Computed values

1. tetragonal Ba3PtO4 [I4/mmm], (001)-plane biaxial strain: -1%: DD-r2SCANH computed band gap 3.5 eV